DFT results

formula & symmetry & functional & remark & result \\
\hline
cubic ordered Mg$_{0.5}$Hg$_{0.5}$Al$_{2}$O$_{4}$ & F-43m, cubic & DFT (LDA) & - & electron effective mass m* 0.30 m₀ \\
hexagonal ordered W$_{0.8}$Mo$_{0.2}$N & P-6m2, hexagonal & MACE-MPA-0 (machine-learned potential) & without LO-TO splitting & highest Γ-point phonon frequency 582 cm^-1 \\